DFT results

Q: What does r2SCAN meta-GGA give for Ti5B6 (Cmmm)?
A: The reflectance (450 nm) is 48 %, the reflectance (550 nm) is 47 %, the reflectance (633 nm) is 46 % and the reflectance (650 nm) is 46 %.

Task: estimate the r2SCAN meta-GGA result for In9Ni2Ba (P6/mmm, No. 191).
Answer: reflectance (450 nm) 65 %, reflectance (550 nm) 69 %, reflectance (633 nm) 70 % and reflectance (650 nm) 70 %